Simulation summary

compound & space group & system & theory & lattice constant a [Å] & lattice constant c [Å] & mean distance from the doped site to its 6 nearest neighbours [Å] & change in volume per atom [%] \\
\hline
HfSnS4 & P-3m1 & point defect Fe_Hf, 1 in 4 & r2SCAN+rVV10 & 3.604 & 11.75 & 2.386 & -2.694 \\